DFT results

MnCo3B4 (manganese cobalt boride) (No. 6) was studied in r2SCAN+DMFT at 600 K with a fixed double counting, where its resistivity's change with a tenth of the assumed scattering rate equals 50 %.

Cr3Te4 (C2/m) was studied in r2SCAN+DMFT at 600 K with a fixed double counting, where its resistivity's change with a tenth of the assumed scattering rate equals 6 %, its paramagnet's power factor at 600 K by DMFT equals 0.1 μW/(cm K²) and its paramagnet's electronic thermal conductivity at 600 K by DMFT equals 3.6 W/(m K).

Within r2SCAN+DMFT at 600 K with J = 1.3 eV and a fixed double counting, Fe5Co3 (Im-3m) (j: 1.3, double counting: fixed, bands: r2scan, kelvin: 600) is found to have a resistivity's change with a tenth of the assumed scattering rate of 6 %, a paramagnet's power factor at 600 K by DMFT of 0.0 μW/(cm K²) and a paramagnet's electronic thermal conductivity at 600 K by DMFT of 12.8 W/(m K).

Mn3Fe2 intermetallic (No. 166) (u: 5.7, double counting: fixed, bands: r2scan, kelvin: 600) was studied in r2SCAN+DMFT at 600 K with U = 5.7 eV and a fixed double counting, where its resistivity's change with a tenth of the assumed scattering rate equals 4 %, its paramagnet's power factor at 600 K by DMFT equals 0.0 μW/(cm K²) and its paramagnet's electronic thermal conductivity at 600 K by DMFT equals 13.3 W/(m K).

La16Ni8O33 (lanthanum nickel oxide) (No. 82) was studied in r2SCAN+DMFT at 600 K, where its resistivity's change with a tenth of the assumed scattering rate equals 4 % and its paramagnet's electronic thermal conductivity at 600 K by DMFT equals 0.5 W/(m K).

Within r2SCAN+DMFT at 600 K with a fixed double counting, FeCo4Ga (P3m1) (double counting: fixed, bands: r2scan, kelvin: 600) is found to have a resistivity's change with a tenth of the assumed scattering rate of 5 %, a paramagnet's power factor at 600 K by DMFT of 0.0 μW/(cm K²) and a paramagnet's electronic thermal conductivity at 600 K by DMFT of 11.2 W/(m K).

Mn4Co3Ni3Si2 (manganese cobalt nickel silicide) (No. 187) (double counting: fixed, bands: r2scan, kelvin: 600) was studied in r2SCAN+DMFT at 600 K with a fixed double counting, where its resistivity's change with a tenth of the assumed scattering rate equals 4 %, its paramagnet's power factor at 600 K by DMFT equals 0.2 μW/(cm K²) and its paramagnet's electronic thermal conductivity at 600 K by DMFT equals 11.9 W/(m K).

Within r2SCAN+DMFT at 600 K with a fixed double counting, Y4Co4Ga intermetallic (No. 12) is found to have a resistivity's change with a tenth of the assumed scattering rate of 66 %.

Within r2SCAN+DMFT at 600 K with a fixed double counting, Mn4Co3 intermetallic (No. 148) is found to have a resistivity's change with a tenth of the assumed scattering rate of 4 %, a paramagnet's power factor at 600 K by DMFT of 1.4 μW/(cm K²) and a paramagnet's electronic thermal conductivity at 600 K by DMFT of 13.3 W/(m K).

Within r2SCAN+DMFT at 600 K with a fixed double counting, Mn2Ga3 intermetallic (No. 83) is found to have a resistivity's change with a tenth of the assumed scattering rate of 0.00 %, a paramagnet's power factor at 600 K by DMFT of 0.0 μW/(cm K²) and a paramagnet's electronic thermal conductivity at 600 K by DMFT of 7.9 W/(m K).

Within r2SCAN+DMFT at 600 K with a fixed double counting, Mn3Co4Al intermetallic (No. 139) is found to have a resistivity's change with a tenth of the assumed scattering rate of 3 %, a paramagnet's power factor at 600 K by DMFT of 1.8 μW/(cm K²) and a paramagnet's electronic thermal conductivity at 600 K by DMFT of 9.7 W/(m K).

Ba3InRu2O9 (barium indium ruthenium oxide) (No. 194) (j: 0.1, double counting: following, bands: r2scan, kelvin: 600) was studied in r2SCAN+DMFT at 600 K with J = 0.1 eV, where its resistivity's change with a tenth of the assumed scattering rate equals 30 % and its paramagnet's electronic thermal conductivity at 600 K by DMFT equals 1.2 W/(m K).